| Crystal | Symmetry | Case | Method | Shortest Li–Zn bond length, q = +1 [angstrom] |
|---|---|---|---|---|
| ZnTe | F-43m | interstitial Li | DD-RSH-CAM | 2.76 |